r²SCAN+D4 run on (1 0 0)-oriented anti-K2NiF4-type Br2K4O surface, 5.1 Å film finished: ionization energy = 2.67 eV
DFT-r2SCAN run on BaPtZn (No. 194), Al-for-Zn substitution, 1 in 12 finished: lattice constant a = 4.422 Å, lattice constant c = 18.56 Å, mean distance from the doped site to its 3 nearest neighbours = 2.468 Å, change in volume per atom = 0.425 %
PET-OMat-S (machine-learned potential) run on delafossite CuAlO2 (R-3m), (11-20) surface, 5.7 Å film finished: surface energy = 1.22 J/m2
PET-OMat-S (machine-learned potential) run on GeSe2 (No. 122), Co-for-Ge substitution, 1 in 10 finished: substitution energy = 1.47 eV